Calculated properties

| Formula | Space group | Case | Method | Remark | Result |
|---|---|---|---|---|---|
| (010) ordered TiSi0.5Ge0.5 surface | P-6m2 | 7.0 Å slab | GGA-PBEsol | - | mean nearest-neighbour (NN) spacing 2.440 Å; slab thickness d between the centres of the outermost atoms 5.252 Å; closest atom–atom distance 2.387 Å |
| delta-molybdenum mononitride | P63mc | - | RPBE | - | DOS near EF (about ±0.4 eV) 0.408 states/eV per atom |
| ordered PbS0.5Te0.5 | R-3m | As-for-Te substitution (AsTe), As doping level: 14.3% | GGA-PBEsol | doubtful | net spin magnetisation per cell 0.001 μB; highest spin moment of any atom 0.000 μB |
| W (wolfram) | - | (110)-cut slab, around 9 angstroms thick, outermost tungsten swapped out for tantalum | DFT-LDA | - | DOS near EF (about ±0.2 eV) 0.608 states/eV per atom |
| Co4Cu | Immm | - | MEAM (force field) | - | V/N 11.3 Å3/atom |
| NbSi2 (niobium disilicide) | - | (0001)-cut slab, ≈13-Å-thick layer | GGA-PBE | - | work function 4.04 eV |
| Cs2LiGaHF5 | Cm | - | PET-MAD-S 1.6 (machine-learned potential) | - | bulk modulus K 26 GPa |
| cubic tungstic oxide | - | N-for-O substitution (NO), 1 out of 24 | GGA-PBE | - | net spin magnetisation per cell 1 μB; highest spin moment of any atom 0.498 μB |
| Si7C | P-43m | neutral Si vacancy (next to 1 C), 32-atom cell, Si-rich | PET-OMat-S (machine-learned potential) | - | defect formation energy 2.17 eV |
| (110) chalcopyrite cadmium germanium diphosphide surface | I-42d | 8.1 Å slab | GGA-PBEsol | - | mean nearest-neighbour (NN) spacing 2.355 Å; slab thickness d between the centres of the outermost atoms 6.984 Å; closest atom–atom distance 2.233 Å |
| PdSeS | Pca21 | - | GGA-PBEsol | - | a-axis length 5.719 Å; lattice parameter b 5.633 Å; lattice parameter c 7.337 Å |
| (100) GeSi5 surface | Imm2 | H-passivated thin film, t = 3.9 Å | GGA-PBE | - | surface energy γ relative to the bulk crystal and gas-phase H2 0.125 J m⁻² |